Crystal; Space group; Method; Unscreened Drude ħω_p [eV]; Smallest principal value of unscreened ħω_p [eV]; Lowest plasmon frequency [eV]; Absorptance averaged over the solar spectrum in the opaque limit [%]; Light transmittance τv of a 10 nm layer [%]; Width of the energy range where the principal components of Re ε differ in sign [eV]
Ba2Ag3InGe4; P-4m2, No. 115; r²SCAN; 3.96; 2.27; 11.75; 45; 30; 0.00